DFT results

[r²SCAN with HSE06 band edges] In/ZnSe(110) contact (remark: this method failed a lab check: a barrier's change between two contacts on one III–V crystal; this method failed a lab check: a barrier's change between two nitrides or other such compounds on Si or Ge): Schottky barrier Φ_n = 0.42 eV, Schottky barrier Φ_p = 1.87 eV [observed: In on ZnSe: Schottky barrier for electrons = 0.91 eV (300 K, n-type; average where reported values spread)]